Calculated properties

Compound	Symmetry	Case	Method	Remark	Result	observed
HfCoNiSi2 (hafnium cobalt nickel silicide)	#119	(100)-oriented surface, 3.7 Å film	MACE-MPA-0 (machine-learned potential)	-	specific surface energy 2.2 J m⁻²	-
rock-salt RbH	Fm-3m	(110) surface, 12.6 Å film	HSE06@PBE	-	E_vac − E_CBM 0.8 eV	-
ordered CdSe0.75Te0.25	#8	selenium-site arsenic (As_Se) (site 2 of 3), 1 in 12	TPSS	doubtful: the moment doesn't fit the electron count, so bands are partly filled on this k-mesh	net spin magnetisation per cell 0.555 μB; maximum site-projected spin moment 0.101 μB	-
thiospinel magnesium thiochromite	-	chromium-site palladium (Pd_Cr), 12.5% Pd	DFT (r2SCAN)	doubtful	calculated maximum gap around the Fermi energy 0.385 eV	-
AlB2-type YB2	P6/mmm	-	DFT-PBE	-	average DOS within approximately ±0.4 eV of the Fermi level 0.330 states/eV per atom	-
half-Heusler PtMgSb	#216	(110)-oriented surface, 4.5 Å film	DFT-PBEsol	-	average DOS within approximately ±0.2 eV of the Fermi level 0.590 states/eV per atom	-
Ru2P	Pnma	(010) surface, 3.8 Å film	DFT-PBE	-	work function 4.8 eV	-
wurtzite MgTe	P63mc	-	SCAN	-	calculated maximum gap around the Fermi energy 3.067 eV; calculated HOMO-LUMO gap 3.067 eV	band gap = 3.49 eV (β, wurtzite, direct)